## AlHBr* dissociation to AlBr* + H* at the (110) surface of tungsten
RPBE//rev-vdW-DF2 results
activation energy (E_a) relative to the adsorbed reactant state: 0.68 eV

## monolayer SnSe2 on a polar monolayer of α-In2Se3-type Ga2Se3, 1×1 on 1×1 cells, the polar layer strained to fit, the polar layer's dipole towards SnSe2, which lies on its fourfold side
rev-vdW-DF2 results
remark: not checked against measurements; rough, as the gap is nearly or fully closed
E_VBM − E_vac (top side): -5.470 eV
CB edge position vs. top vacuum level: -5.460 eV

## hydroxylated m-HfO2(-111) with 2.3 terminal and 2.3 bridging OH groups per nm², reaction O-H* + HfCp(NMe2)3 → O-Hf(C5H5)(NMe2)2* + HNMe2 (first ligand exchange), lateral cell area of 1.31 nm²
RPBE//r2SCAN+rVV10 results
remark: r2SCAN+rVV10 missed its lab check on barriers; a barrierless path may exist; a higher saddle may lie on the way; a lower path may exist
energy barrier measured from the adsorbed state: 0.07 eV
transition-state energy relative to the separated reactants: 2.47 eV

## α-cristobalite SiO2(101) with 4.9 Q³ silanols/nm², C atom (in C6H17HfN2; bonded to 3 H and N; 3.9 Å above the adsorbate-free surface's top heavy atom) of the adsorbed product of the step O-Hf(NEtMe)3* + H2 → O-HfH(NEtMe)2* + HNEtMe (earlier: Hf(NEtMe)4 binds at O-H and loses NEtMe as HNEtMe), at a coverage of 0.61/nm²
r2SCAN ΔSCF on r2SCAN+rVV10 geometries results
remark: its lab check passed, but had no case like this; the product may have lower forms
binding energy E_b of the carbon 1s level with respect to the vacuum level of the surface without adsorbates (calibrated to one measured line): 290.69 eV

## ruthenium silicide Ru2Si in Pnma, silicon vacancy (V_Si)
r2SCAN + dilute-defect thermodynamics with r2SCAN vibrations results
remark: this method missed its lab check on diffusion in compounds
log₁₀ of the thermal-equilibrium defect concentration per lattice site at 400 °C at exact stoichiometry: -19.4
log₁₀ of the thermal-equilibrium defect concentration per lattice site at 400 °C for an 0.2 at.% Ru excess: -16.2
log₁₀ of the thermal-equilibrium defect concentration per lattice site at 400 °C for an 0.2 at.% Si excess: -22.6

## Al(CH3)Cl/Mo(110)
optB88-vdW//rev-vdW-DF2 results
remark: the same calculation in rev-vdW-DF2 missed its lab check; a pose with a barely broken bond is lower; some starts fell apart, so it may be short-lived
reaction energy to form it from solid aluminum and gaseous CH4, HCl and H2: -1.99 eV

## Mo-Al compound Mo3Al in Pm-3n, freestanding 0.46 nm thick membrane with (111) surface orientation, made, conduction along [10-1] at 300 K, 7 layers of atoms, each face ending in aluminum
r2SCAN results
remark: not checked against measurements
Sharvin conductance per unit width: 2.40 G₀/nm
conductance per unit cross-section in the ballistic limit: 0.400 ×10¹⁵ S/m²
area-normalized ballistic conductance relative to bulk: 0.805
ratio of electrical conductivity to that of the bulk for a common constant relaxation time: 0.314

## Sc(C2H4)Cp2 adsorbed on Al/Sc-terminated Al3Sc(111)
optB88-vdW//rev-vdW-DF2 results
remark: the same calculation in rev-vdW-DF2 missed its lab check
E_f [reference phases: Sc(s), CH4(g), H2(g)]: 9.56 eV

## a-InZnO (In:Zn = 5:1), In atom (bonded to 6 O at 2.13 to 2.34 Å), quenched sample no. 2, free of defects
r2SCAN with semicore states results
remark: such values missed their lab check, which had only other elements; a learned potential made the glass
QCC C_Q for In-115: -109 MHz

## elementary step cyclo[CCHCHCHCHCH]* + O* -> cyclo[CCCHCHCHCH]* + OH* on the Ru(10-15) surface
harmonic transition-state theory on optB88-vdW//rev-vdW-DF2 results
remark: the same calculation in rev-vdW-DF2 missed its lab check on barriers
log10(k_f/s⁻¹) at 200 °C, per site at unit coverages: -3.4
log10(k_f/s⁻¹) at 300 °C, per site at unit coverages: -0.5
log10(k_f/s⁻¹) at 400 °C, per site at unit coverages: 1.5
base-10 logarithm of the per-site reverse rate constant in s⁻¹ at 300 °C and unit coverages: 3.2

## clean (111) facet of Pt, reaction Hf(NMe2)4 → Hf(NMe2)3* + NMe2* (Hf(NMe2)4 = tetrakis(dimethylamido)hafnium) at a full inhibitor layer of butanethiol (bound by BuSH → C4H9S* + ½ H2; 5.4 per nm²), less one molecule per cell,, slab cell with a surface area of 1.67 nm²
r2SCAN+rVV10 results
remark: a surface atom is drawn up, over an unknown barrier; an unconfirmed saddle; the inhibitors move aside, over an unknown barrier
Bader atomic charge of the Hf atom taking part in the reaction, at the transition state: 2.34 e
Bader atomic charge of the N atom taking part in the reaction, at the transition state: -1.05 e

## clean (111) facet of Cu, full inhibitor layer of HCOOH (bound by HCOOH → CHO2* + ½ H2), 1.48 nm² slab cell, inhibitor loading 6.7 molecules/nm²
r2SCAN+rVV10 results
remark: this method missed its lab check on layers' densities and losses
mean ΔE_r per molecule: -0.83 eV
reaction energy for returning the most weakly bound molecule to the layer: -0.81 eV